{"compound": "C20H22Ag2F12O4S4", "space_group": "P-1", "method": "r²SCAN+rVV10 shifted to the HSE06 gap", "refractive index at long wavelengths": 1.68, "electronic permittivity": 2.83, "refractive index at 589 nm": 1.72, "birefringence at long wavelengths": 0.117, "birefringence at 589 nm": 0.148, "Abbe number": 26}
{"compound": "K3Ag2CdCl9", "space_group": "P-3m1", "method": "r²SCAN+rVV10", "width of hyperbolic range [eV]": 0.00, "mean interband ε2 from 800 to 2500 nm": 7.1}
{"compound": "TlAlW2O8", "space_group": "P-3m1", "method": "hybrid DFT (HSE06)", "theoretical band gap [eV]": 6.10}
{"compound": "Pd4SnSi3", "space_group": "Pm, No. 6", "method": "DFT (r2SCAN)", "remark": "metallic, and in good metals electrons carry most of the heat", "bulk over shear modulus": 2.70, "longitudinal sound speed [km/s]": 5.10, "transverse sound speed [km/s]": 2.54, "mean sound speed [km/s]": 2.85, "Debye temperature [K]": 337, "minimum lattice thermal conductivity [W/(m K)]": 0.89}
{"compound": "Y4IrGe3", "space_group": "Pmm2, No. 25", "method": "DFT (r2SCAN)", "interband ε2 (0.5 eV)": 62, "interband ε2 (0.75 eV)": 46, "interband ε2 (1 eV)": 28, "interband ε2 (1.25 eV)": 23, "interband ε2 (1.5 eV)": 20, "interband ε2 (2 eV)": 15}
{"compound": "LaIr4Ge6", "space_group": "I-42m, No. 121", "method": "DFT (r2SCAN)", "nearest neighbours (Ir–Ge) [Å]": 2.40, "nearest neighbours (La–Ir) [Å]": 3.11}
{"compound": "CsRb3Cu2As2", "space_group": "Pm, No. 6", "method": "r²SCAN+rVV10", "quadrupole coupling size (Cu) [MHz]": 49.4, "highest NQR line (Cu) [MHz]": 24.7}
{"compound": "Co4Ni", "space_group": "Immm", "method": "DFT (r2SCAN)", "interband ε2 (3 eV)": 18, "interband ε2 (5 eV)": 3.9}